crystal  case  functional  remark  result
hydroxylated α-Al$_2$O$_3$(0001) (15.3 bridging OH nm⁻²)  reaction O-H* + In(acac)3 → O-In(acac)2* + Hacac (first ligand exchange), computational cell spanning 1.37 nm^2  HSE06-D3(BJ)//r2SCAN+rVV10  r2SCAN+rVV10 missed its lab check on barriers; a higher saddle may lie on the way  overall barrier (largest rise from any state to a later one, desorption included) 1.34 eV
amorphous In-Zn oxide (In:Zn = 2:1)  O atom (bonded to 4 In at 2.19 to 2.27 Å), defect-free, quenched sample 8  r2SCAN with semicore states  such values missed their lab check; a learned potential made the glass  quadrupole coupling C_Q of ¹⁷O 2.70 MHz